DFT results

- Sc3Zn2In in P4/mmm, (101) surface, 9.5 Å film: LDA (VWN) near-Fermi-level density of states (DOS, window half-width ≈ 0.2 eV) 1.120 states/eV per atom
- PbSiO3 in P2/c, neutral native O interstitial, 60 atoms/cell: DD-RSH-CAM calculated largest energy gap near the Fermi level 5.275 eV, calculated highest occupied to lowest unoccupied eigenvalue gap 5.275 eV
- CoSi in Pnma, (100) surface, 10.6 Å film: HSE near-Fermi-level density of states (DOS, window half-width ≈ 0.2 eV) 0.200 states/eV per atom, DOS spin polarization near EF 28.36 %, maximum spin magnetic moment on a single atom 1.651 μ_B
- TiIr6Rh in Fm-3m, Au substituting for Rh, 1 in 4: r²SCAN near-Fermi-level density of states (DOS, window half-width ≈ 0.4 eV) 0.826 states/eV per atom